First-principles data

LiCaSb [P4/nmm], (111) surface / r²SCAN+rVV10 / E_surf: 0.74 J/m^2
orthorhombic Al1 Pd1 Y1 (100) surface [Pnma, orthorhombic] / r²SCAN / E_surf: 1.52 J/m^2
orthorhombic Er3 In1 S6 (021) surface [Cmc21, orthorhombic] / r²SCAN / E_surf: 0.67 J/m^2
rhombohedral Cu1 Fe1 O3 (01-15) surface [R-3, rhombohedral] / r²SCAN+U+rVV10 / E_surf: 1.64 J/m^2